DFT results

Task: estimate the DFT-HSE06 result for a defect pair of the chromium interstitial and a substitutional carbon dopant in diamond cubic silicon (charge 0, spin 2, about Cs symmetry, nucleus: C with 3 Si at 1.91 to 1.94 Å and 1 Cr at 2.08 Å, part of the defect, 2.08 Å from the atom with the most spin).
Answer: integrated spin magnetization in the atom's Voronoi volume -0.063 electrons, s-projected spin magnetization within the atom's PAW sphere -0.010 electrons and p-orbital spin population in the atom's PAW sphere -0.053 electrons